Computed values

DFT (r2SCAN) run on S at the Σ13 (431)[-111] symmetric tilt grain boundary in bcc Mo, one solute atom per 1.01 nm² (remark: not checked against measurements) finished: segregation energy to the free surface, referenced to a substitutional solute in bulk Mo, without solute migration to another surface site after cleavage (negative favours segregation) = -4.56 eV